Crystal & Symmetry & Case & Method & Remark & Result \\
\hline
aqueous-phase reaction of [Co(CH$_2$N$_5$)(H$_2$O)$_5$]⁺ with CH$_2$N$_5$⁻ giving [Co(CH$_2$N$_5$)$_2$(H$_2$O)$_4$] + H$_2$O & - & ligand, in any protonation state: 5-aminotetrazolate & PBE0-D3(BJ)/SMD//B3LYP-D4 with no outer waters & the same calculation in ωB97M-V/SMD missed its lab check; the method's mean absolute error on like measurements is 8.8 log units & log10 of the binding constant at 25 °C 5.5 \\
rutile GeO$_2$ & P4$_2$/mnm, No. 136 & N replacing O (NO), uncharged, 1 unpaired spin per defect, 1×10^20 defects per cm³, mean over directions & HSE06 (partly with r2SCAN force constants) + T-matrix and Boltzmann transport & the same calculation in r2SCAN missed its lab check; leaves out scattering by the defect's spin or reorientation & lattice thermal conductivity at 300 K (free paths limited by boundaries to 20 nm) 14.9 W/(m K); lattice thermal conductivity at 300 K (free paths limited by boundaries to 100 nm) 27.1 W/(m K); lattice thermal conductivity at 300 K (free paths limited by boundaries to 1000 nm) 41.6 W/(m K) \\
beta-Ga2O3 & C2/m & Ni on Ga's site, octahedral Ga site, charge -1, 2 unpaired electrons & DFT-HSE06 & - & distance from Ni to O (the 5th to 6th nearest O) 2.13 Å; stretching force constant between Ni and O (the 5th to 6th nearest O) 1.4 eV/Å² \\
beta-Si3N4 & P63/m & Ti on Si's site, charge -2, spin 1, about Cs symmetry, nucleus: Si with 4 N at 1.64 to 1.77 Å, 2.97 Å from the atom with the most spin, mean of 2 alike & DFT-HSE06 & - & net spin on the atom (in its Voronoi cell) 0.046 electrons; net s spin on the atom (in its PAW sphere) 0.002 electrons; net p spin on the atom (in its PAW sphere) 0.006 electrons; net d spin on the atom (in its PAW sphere) 0.010 electrons \\
In-Ga-Zn oxide (amorphous, 2:2:1 metal atomic ratio) & - & In atom (bonded to 6 O at 2.09 to 2.43 Å), melt-quench model no. 1, without defects & DFT-r2SCAN & such values missed their lab check, which had only other elements; a learned potential made the glass; the sign means little, as η is near 1 & quadrupole coupling C_Q of ¹¹⁵In -166 MHz; field-gradient asymmetry η 0.95 \\
sapphire (Al$_2$O$_3$) & - & Zn replacing Al (ZnAl), charge 0, spin 1/2, about C1 symmetry, nucleus: Zn with 6 O at 1.92 to 2.12 Å, part of the defect, 2.08 Å from the atom with the most spin & DD-PBE0 on HSE06 geometries & the isotropic part lacks core polarization & isotropic ⁶⁷Zn hyperfine coupling a -69.5 MHz; axial ⁶⁷Zn hyperfine coupling b (A∥ = a + 2b) 17.3 MHz \\
InGaZnO4 & P2/m & vacancy of Ga next to interstitial H, with its cations ordered, net spin 1 μB at charge -1 and 0 μB at charge -2 & DD-r2SCAN + one-dimensional multiphonon theory with HSE06 coupling & one charge is never the lowest (negative U); depends on where the coupling is taken; such values missed their lab check badly, and real capture can be far faster & direct multiphonon capture cross-section at 300 K (electron capture at charge -1) 1.4e-20 cm² \\
α-quartz SiO$_2$ & P3$_2$21, No. 154 & Ge replacing Si complexed with N replacing O (GeSi–NO), charge 0, C1 symmetry, local vibrational mode: the only one, an asymmetric Si-N-Ge stretch, in a phonon gap & HSE06 at r2SCAN's lattice & its lab check passed, but had no case like this & harmonic wavenumber 991 cm-1 \\